Calculated properties

[r2SCAN] zinc-blende ZnS, Sn on the Zn site: minimum Sn–S interatomic distance in charge state +2 = 2.39 Å, Sn off-site displacement, q = +2 = 0.03 Å